Calculated properties

When Cs2O (R-3m) is measured, the band gap is 2.0 eV. Within hybrid DFT (HSE06), cesium oxide (Cs2O) in #225 is found to have a theoretical band-gap energy of 2.82 eV.